According to transition-state theory on r²SCAN+rVV10, the reaction [C2H3O2]* + Ru(acac)3 → acac* + [C2H3O2]Ru(acac)2 (Ru(acac)3 = tris(acetylacetonato)ruthenium) at a full inhibitor layer of acetic acid (bound by AcOH + OH* → C2H3O2* + H2O; 3.4 per nm²) on amorphous SiO2 with 4.1 OH per nm² (1.45 nm² cell, gas at 10 Pa) (remark: not checked against measurements; crowded by its periodic images; from a constrained structure, not a true saddle; one patch of a glass that a learned potential made; the slab has a lower form; with estimated vibrations) has a log10 of the net rate per site in s⁻¹, ignoring competing reactions (150 °C) of -19.4, a log10 of the net rate per site in s⁻¹, ignoring competing reactions (250 °C) of -16.7 and a log10 of the net rate per site in s⁻¹, ignoring competing reactions (350 °C) of -14.8.

At the r²SCAN on r²SCAN+rVV10 geometries level, intact adsorbed AsH3 on O-covered Mo(110) (0.50 ML, threefold sites, 2×1) (surface coverage 0.89 nm⁻²) (remark: at best metastable, as a reacted form is lower) shows a work function with the adsorbate of 4.48 eV.

At the ωB97M-V//r²SCAN+rVV10 level, the reaction LaH2* + Cl* + H2(g) → LaH3* + HCl(g) at a top La atom (originally bonded to 8 Cl) on LaCl3 (10-10) surface (1.96 nm² slab cell) (remark: not checked against measurements) shows a reaction energy of the ligand's uptake of 2.23 eV.

According to harmonic transition-state theory on RPBE//rev-vdW-DF2, the surface reaction between Ir(CO)3* and AlH3Cl* giving IrH(CO)3* and AlH2Cl* on iridium (111) (remark: a bond is so stretched that an adsorbate may be little more than its pieces; an earlier saddle may be higher) has a log10 of the forward rate constant in s⁻¹ (200 °C, per site at unit coverages) of 8.8, a log10 of the forward rate constant in s⁻¹ (300 °C, per site at unit coverages) of 9.5, a log10 of the forward rate constant in s⁻¹ (400 °C, per site at unit coverages) of 10.1 and a log10 of the backward rate constant in s⁻¹ (300 °C, per site at unit coverages) of 11.2.

At the rev-vdW-DF2 level, O2 on clean Ta(110) (coverage 0.81 per nm², reacted: split into 2 × O (on Ta), 1 O-O bond opened) shows a shortest bond from adsorbate O to surface Ta of 2.03 Å.

According to r²SCAN with semicore states, an In atom (bonded to 6 O at 2.06 to 2.36 Å) in a-InGaZnO4 (defect-free quenched configuration #8) (remark: such values missed their lab check, which had only other elements; a learned potential made the glass) has a quadrupole coupling C_Q of ¹¹⁵In of -314 MHz.

According to r²SCAN, a substitutional C dopant complexed with the H interstitial in c-Si (charge 0, C3v symmetry, local vibrational mode: the 3rd highest of 4, 2-fold degenerate) has a harmonic wavenumber of 633 cm-1, a harmonic wavenumber (64-site cell, one k-point) of 637 cm-1, a harmonic wavenumber (D in place of the defect's H) of 594 cm-1 and a harmonic wavenumber (¹³C in place of ¹²C at the defect's C) of 616 cm-1.

At the r²SCAN-D4//ωB97X-D3(BJ) level, the gas-phase dissociation SiEtF2 → SiEtF + F (remark: not checked against measurements) shows a bond dissociation energy at 0 K of 5.49 eV.

According to LAK on r²SCAN geometries, an O atom (bonded to 1 In, 1 Ga and 1 Zn at 1.81 to 2.09 Å) in amorphous oxide with a metal composition of In:Ga:Zn = 2:1:1 (defect-free quenched configuration #2) (remark: such values missed their lab check; a learned potential made the glass) has a quadrupole coupling C_Q of ¹⁷O of 5.43 MHz.

At the r²SCAN ΔSCF level, an O atom (neighbours Zn at 2.02 Å (which has 3 O), In at 2.19 Å (6 O), In at 2.22 Å (5 O), In at 2.24 Å (6 O); 3.19 Å from the defect) at interstitial H (charge -1; as H on metal; nearest metals Zn at 1.6 Å, Ga at 1.8 Å, In at 3.0 Å, Zn at 3.5 Å and In at 3.5 Å) in amorphous oxide with a metal composition of In:Ga:Zn = 2:1:2 (remark: not checked against measurements; a learned potential made the glass; usually not the lowest form at this charge; includes a lasting rearrangement of the glass; without the cell's charged background, about 0.2 eV higher per unit of positive charge) shows a core-level O 1s binding-energy shift (relative to its element's mean in the defect-free film) of 0.09 eV.

According to ωB97X-D3(BJ), MoO2F2 + Al(CH3)2Cl → MoO2ClF + Al(CH3)2F (gas-phase ligand exchange) has a Mo-Cl distance (new bond in the first product) of 2.24 Å, a Mo-Cl Mayer bond order (new bond in the first product) of 0.99, a Hirshfeld charge on the Mo in the first product of 0.99 e, a Al-F distance (new bond in the second product) of 1.67 Å, a Al-F Mayer bond order (new bond in the second product) of 1.06 and a Hirshfeld charge on the Al in the second product of 0.65 e.

According to PBEsol + Boltzmann transport with a constant mean free path, SrCdGe (Pnma) (r2SCAN-relaxed structure, b < a < c) (remark: the same calculation in r2SCAN missed its lab check; the mean Hall coefficient's sign depends on the scattering that is assumed) has an apparent carrier density from the size of the mean Hall coefficient at 295 K of 0.617 ×10²² cm⁻³ and a Hall mobility at 295 K per nm of mean free path of 1.27 cm²/(V s).

According to harmonic transition-state theory on r²SCAN+rVV10//rev-vdW-DF2, the surface reaction cyclo[CCCHCHCH](ads) → CHCHCHCC(ads) on PtSi(011) with Si termination (b < a < c setting) (remark: the same calculation in rev-vdW-DF2 missed its lab check on barriers) has a log10 of the forward rate constant in s⁻¹ (200 °C) of -13.8, a log10 of the forward rate constant in s⁻¹ (300 °C) of -9.1 and a log10 of the forward rate constant in s⁻¹ (400 °C) of -5.8.

According to DD-r²SCAN, a Sb dopant on a N site in wurtzite GaN (ground-state configuration in each charge state) (remark: not checked against measurements) has a lowest principal value of the elastic dipole (positive if it expands the crystal) (charge +1, Fermi level at the valence band top) of 26.2 eV, a middle principal value of the elastic dipole (positive if it expands the crystal) (charge +1, Fermi level at the valence band top) of 31.9 eV and a highest principal value of the elastic dipole (positive if it expands the crystal) (charge +1, Fermi level at the valence band top) of 32.7 eV.

According to GGA-PBEsol, wurtzite AlN with In on 16.7% of the cation sites ((0001) film at +3% biaxial strain, one quasi-random Al40In8N48 cell, single domain) (remark: the same calculation in r2SCAN+rVV10 missed its lab check) has a piezoelectric constant d33,f of a clamped film (along its normal) of 7.62 pm/V.

According to GGA-PBEsol, the band of the C-H stretch of CH3 bonded to O (one mode per cell) at the reacting site after the step O-H* + Hf(OMe)4 → O-Hf(OMe)3* + MeOH on hydroxylated α-Al2O3(0001) surface with 15.3 bridging OH groups per nm² (1.4 nm² per periodic cell) (remark: not checked against measurements; the product may have lower forms; rough, from few k-points) has an infrared intensity (per cell, summed over both in-plane directions) of 38 km/mol.

According to transition-state theory on r²SCAN+rVV10, the reaction PCl3 → PCl2* + Cl* on bare Si0.5Ge0.5(100), with buckled dimers (p(2×2)) (1.22 nm² cell, gas at 10 Pa) (remark: this method missed its lab check on sticking probabilities; an upper limit; no saddle was found; one random arrangement of the alloy) has a log10 of the net rate per site in s⁻¹, ignoring competing reactions (150 °C) of 4.3, a log10 of the net rate per site in s⁻¹, ignoring competing reactions (250 °C) of 4.3, a log10 of the net rate per site in s⁻¹, ignoring competing reactions (350 °C) of 4.3 and a log10 of the net rate per site in s⁻¹, ignoring competing reactions (450 °C) of 4.2.

At the HSE06 + Boltzmann transport with a constant mean free path level, CaGaGe (P63/mmc) (crystal structure from r2SCAN) (remark: not checked against measurements) shows a transverse orbital magnetoresistance Δρ/ρ (averaged over three axes, with field times mean free path at 100 T nm) of 1.2 %, a transverse orbital magnetoresistance Δρ/ρ (averaged over three axes, with field times mean free path at 1000 T nm) of 51 %, a longitudinal orbital magnetoresistance Δρ/ρ (averaged over three axes, with field times mean free path at 100 T nm) of 0.40 % and a longitudinal orbital magnetoresistance Δρ/ρ (averaged over three axes, with field times mean free path at 1000 T nm) of 11 %.

At the r²SCAN ΔSCF on r²SCAN+rVV10 geometries level, a C atom (in C9H24HfN3; bonded to 3 H and N; C-N 1.48 Å; one of 2 alike) of the adsorbed product of the step Hf(NEtMe)4 → Hf(NEtMe)3* + NEtMe* on clean m-HfO2(-111) (surface coverage 0.76 nm⁻²) (remark: its lab check passed, but had no case like this; the product may have lower forms) shows a core-level C 1s binding energy (from the vacuum level of the adsorbate-free surface, calibrated to one measured line) of 290.74 eV.

According to r²SCAN+rVV10, erbium-doped tetragonal HfO2 (space group P42/nmc) with Er on 12.5% of its cation sites and compensating vacancies on 3.12% of its O sites (zero external stress, random alloy modelled by one Hf28Er4O62 SQS) (remark: the tetragonal cell is distorted, and is tetragonal only on average) has a mean Bader charge of Er of 2.23 e, a mean Bader charge of Hf of 2.73 e and a mean Bader charge of O of -1.38 e.

At the HSE06 + transition-state theory with a kT/h prefactor level, O vacancy in the vicinity of the a-InGa3Zn2O8/a-HfO2 interface (2.6 Å into the amorphous InGa3Zn2O8 from interface 2, total charge +1, reaction: H in the O vacancy → the vacancy + H on a nearby anion) (remark: one path at one site in one model; not checked against measurements) shows a log10 of the zero-point-corrected forward rate per second (at 125 °C) of -5.3 and a log10 of the zero-point-corrected forward rate per second (at 400 °C) of 2.4.

At the DD-PBE0 on HSE06 geometries level, N on O's site next to a vacancy of O in wurtzite ZnO (P63mc) (charge 0, spin 1/2, about Cs symmetry, nucleus: Zn with 3 O at 1.93 to 1.98 Å, 3.37 Å from the atom with the most spin) (remark: this charge is never the stable one; the isotropic part lacks core polarization) shows an isotropic ⁶⁷Zn hyperfine coupling a of 59.9 MHz and an axial ⁶⁷Zn hyperfine coupling b (A∥ = a + 2b) of 4.72 MHz.

At the PBE0-D3(BJ) level, gaseous [GaH2(SMe)]2 shows a Ga-H distance (centre to ligand) of 1.549 Å, a Ga-S distance (centre to ligand) of 2.380 Å, an intrinsic atomic orbital charge on the central Ga of 0.33 e, a Bader charge on the central Ga of 1.21 e and a distance between the two central atoms of 3.223 Å.

At the HSE06 on r²SCAN geometries level, an O atom (bonded to 3 Ga; 3.15 Å from the defect) at an O vacancy (charge 0; the missing O was bonded to 3 Ga; nearest metals Ga at 1.7 Å, Ga at 1.9 Å, Ga at 3.1 Å, Ga at 3.2 Å and Ga at 3.7 Å) in a-Ga2O3 (remark: such values missed their lab check; a learned potential made the glass; includes a lasting rearrangement of the glass) shows a quadrupole coupling C_Q of ¹⁷O of 6.61 MHz.